Al$_5$N$_2$AsSb$_2$ (R3m, No. 160) / optB88-vdW (remark: doubtful: it includes the strain energy of another functional's geometry) / ΔE$_f$ -0.41 eV/atom
K2AlTlTe4 (I-42m) / PBEsol / frequency of the lowest Γ-point optical mode (negative values denote imaginary frequencies) 38.99 1/cm